Calculated properties

Within DD-PBE0 on HSE06 geometries, a Sc_Si-Mg_Si pair in 4H-SiC (4H polytype, charge -1, spin 1, on the hexagonal site of Si and the quasi-cubic site of Si, about C1 symmetry, nucleus: C with 3 Si at 1.82 to 1.84 Å and 1 Mg at 2.06 Å, 3.24 Å from the atom with the most spin) (remark: the ground state is unsure) is found to have an isotropic ¹³C hyperfine coupling a of 7.86 MHz, an axial ¹³C hyperfine coupling b (A∥ = a + 2b) of 7.32 MHz and a net spin on the atom (in its Voronoi cell) of 0.149 electrons.